First-principles data

* Pd8Pt2Al (C2/m): r2SCAN states at the Fermi level 1.24 per eV per atom
* sodium niobium oxide (Na5NbO5) (C2/c, no. 15): r2SCAN elastic constant (C44) 36.4 GPa, elastic constant (C55) 42.1 GPa, elastic constant (C66) 32.7 GPa, elastic constant (C15) 0.6 GPa, elastic constant (C25) -11.0 GPa, elastic constant (C35) -1.6 GPa